| Formula | System | Theory | Remark | O 1s core-level shift excluding final-state screening, relative to the same line of the substrate [eV] |
|---|---|---|---|---|
| α-cristobalite SiO2 (101) with silanol number α_OH = 4.9 nm⁻² (single silanols) | O atom (in C4H10AlO3; bonded to O and C; accepting an H bond from O) of the adsorbed product of the step O-AlEt2* + O3 → O-AlEt(CH2CH2-OOOH)* (earlier: AlEt3 monomer binds at O-H and loses Et as C2H6), adsorbed at an areal density of 0.61/nm² | r2SCAN ΔSCF on r2SCAN+rVV10 geometries | its lab check passed, but had no case like this; the product may have lower forms | 1.43 |